Compound; Case; Method; Nearest-neighbour Mo–W spacing (minimum) [Å]; Bader charge of the Mo solute [e]; GB expansion along the plane normal, referenced to the clean GB [Å]
Mo-decorated Σ5 (310)[001] symmetric tilt grain boundary in bcc W; substituted for W, areal solute concentration 1.26 atoms/nm²; DFT-r2SCAN; 2.55; 0.15; -0.01